Computed values

crystal & space group & system & functional & result \\
\hline
MoMnAs2 & Pmn21 & (010) slab, outermost layer As, subsurface MoMn & DFT (r2SCAN) & magnetic moment within the atomic spheres of the uppermost Mn atoms 3.65 μB \\
V2P5O16 & P2/c & (010) slab, outermost layer 2 O, subsurface 2 O & DFT (r2SCAN) & magnetic moment within the atomic spheres of the uppermost V atoms 1.23 μB \\
Ba3CrO5 & I4/mcm & (112) slab, outermost layer half a layer of Ba, subsurface O & r2SCAN+U & magnetic moment within the atomic spheres of the uppermost Cr atoms 1.46 μB \\
RbVO(PO4) & P212121 & (010) surface, ending in O over P, 2 O and O & r2SCAN+U & magnetic moment within the atomic spheres of the uppermost V atoms 0.71 μB \\
Mn3C2 & R-3c & (0001) slab, outermost layer C, subsurface 3 Mn & DFT (r2SCAN) & magnetic moment within the atomic spheres of the uppermost Mn atoms 2.45 μB \\
CaScIrO6 & P-31c & (10-12) slab, outermost layer O, subsurface O, O and O & DFT (r2SCAN) & magnetic moment within the atomic spheres of the uppermost Ir atoms 0.55 μB \\
C14 Laves phase NbFe2 & P63/mmc & (10-10) surface, ending in Nb2Fe over 2 Fe & DFT (r2SCAN) & magnetic moment within the atomic spheres of the uppermost Fe atoms 3.09 μB \\
Rb3Nb2Br9 & P63/mmc & (10-10) slab, outermost layer Br, subsurface half a layer of Rb and 4 Br & r2SCAN+rVV10 & magnetic moment within the atomic spheres of the uppermost Nb atoms 0.60 μB \\
VP2O7 & P21 & (001) slab, outermost layer O (out of PO2), subsurface PO (out of PO2) and O & r2SCAN+U & magnetic moment within the atomic spheres of the uppermost V atoms 0.80 μB \\
CuRu2O6 & P42/mnm & (001) surface, ending in RuO2 over CuO2 & DFT (r2SCAN) & magnetic moment within the atomic spheres of the uppermost Ru atoms 0.07 μB; magnetic moment within the atomic spheres of the uppermost Cu atoms 0.46 μB \\
Ba2TiIrO6 & Fm-3m & (110) slab, outermost layer half a layer of O, subsurface Ba2TiIrO2 & DFT (r2SCAN) & magnetic moment within the atomic spheres of the uppermost Ir atoms 0.42 μB \\
K2NiF4-type Sr2VO4 & - & (110) slab, outermost layer half a layer of O, subsurface Sr2VO2 & DFT (r2SCAN) & magnetic moment within the atomic spheres of the uppermost V atoms 0.57 μB \\